Computed values

| compound | symmetry | functional | m*_DOS,e [mₑ] | hole density-of-states effective mass [mₑ] | smallest vertical gap to the next band up among states near the conduction band edge [eV] | smallest principal value of the conduction-band effective mass tensor [mₑ] | heaviest principal electron mass [mₑ] | energy separation between the CBM and the opposite-spin conduction band edge [eV] |
|---|---|---|---|---|---|---|---|---|
| Pb₃CaSe₄ | Cmmm | r2SCAN | 0.25 | 0.17 | 0.22 | 0.13 | 0.57 | 0.00 |